First-principles data

3C-SiC (space group F-43m) with 1.56% of the C atoms replaced by Sb (7.6×10²⁰ cm⁻³), periodic dopants in charge state q = 0, undoped lattice parameters from r2SCAN, w/o SOC by r2SCAN (remark: the same calculation in HSE06 missed its lab check) -> electron conductivity effective mass 0.341 m_e, unscreened free-carrier plasma energy 1.75 eV